DFT results

ordered Sn$_{0.5}$Ge$_{0.5}$O$_2$(001) surface [P$\bar{4}$2$_1$m, no. 113], 6.1 Å film by r2SCAN meta-GGA -> ionization energy 8.3 eV
SnGe2 [C2/m], (100) surface, 18.9 Å film, hydrogen-capped by PBE+D3(BJ) (remark: doubtful: it includes the strain energy of another functional's geometry) -> surface energy relative to the bulk and H2 molecules 0.630 J/m²